Simulation summary

PrAgPb in P63mc by HSE (remark: not the ground state) => calculated band gap 0.00 eV
BaPd4B in Pnma, Pt_Pd defect (11-fold site), sublattice concentration 1/16 by r²SCAN => a 6.147 Å, b-axis lattice constant 5.642 Å, c-axis lattice parameter 12.04 Å, average distance from the dopant atom to the nearest neighboring atom 2.125 Å, atomic volume change ΔΩ/Ω0 -0.038 %
Sr5Si4 in C2/m by GGA-PBEsol => Debye temperature (elastic) 293.6 K
BaNCOI(001) in Pnma, 11.8 Å thick layer by HSE => conduction band minimum below the vacuum level 1.42 eV
Mg3CdZn3O7 in Cm, neutral Vac_Zn defect (site 3 of 3), 28-atom host supercell, chemical potentials taken from the elemental phases by HSE (remark: doubtful: it includes the strain energy of another functional's geometry) => formation energy E_f 6.70 eV
Ba4CaSn3O12 in Im-3m, neutral O vacancy (next to 2 Sn), 40-atom cell by GGA-PBEsol => density of states within about 0.4 eV of the Fermi energy 0.631 states/eV per atom
Ti4AgAl5 in P4/mmm by GGA-PBEsol => K0 119 GPa
zircon-type scandium arsenate in I41/amd by MACE-MPA-0 (machine-learned potential) => average volume per atom 12.1 Å^3/atom
MnAu5Cu6 in Immm, (001) surface, 17.8 Å film by GGA-PBEsol => net spin moment 0.33 μB per atom
PdSnS4 in C2/m, P_S defect (next to 1 Pd and 2 Sn), sublattice concentration 1/36 by LDA (remark: doubtful) => M_tot per cell 0.019 μ_B, largest on-site spin moment 0.003 μ_B
CoNi2RuCu3 in Imm2 by r²SCAN => density ρ 9.624 g/cc, avg. NN distance rNN 2.431 Å, a 2.472 Å, b-axis lattice constant 3.662 Å, c-axis lattice parameter 17.84 Å, mean nearest-neighbour (NN) distance of nickel for a coordination number of 12 2.502 Å
IGZO (InGaZnO4) in R3m, Be_Zn defect, sublattice concentration 1/7 by DSH => calculated widest gap in the density of states around EF 4.486 eV, calculated HOMO-LUMO gap 4.486 eV; vs measured: undoped InGaZnO4 (R-3m): band gap = 3.5 eV (single crystal)
In2GeSiO7 in Cm, Cd substituting for In, 1 in 6 by PET-OMat-S (machine-learned potential) => substitution energy E_sub 2.37 eV
WMoS3Se, Sb_Se defect in a sheet, sublattice concentration 1/6 by r²SCAN => a 3.214 Å, b-axis lattice constant 5.569 Å, thickness t measured between outermost atomic centres 3.620 Å, mean dopant–neighbour distance over the 3 closest atoms 2.773 Å, relative change in area per atom 0.031 %
KAuSe(010) in Cmcm, 8.1 Å thick layer by HSEsol => VBM depth below vacuum 5.07 eV
VNiGa in P63/mmc by HSE (remark: doubtful: it includes the strain energy of another functional's geometry) => enthalpy of formation -0.29 eV per atom